First-principles data

Calculations on a neutral rubidium vacancy (V_{Rb}) in Zn4RbAs3 in P4/mmm (32-site supercell, all Δμ = 0 relative to the elemental phases) with SevenNet-l3i5 (machine-learned potential) yield a defect formation energy of 1.66 eV.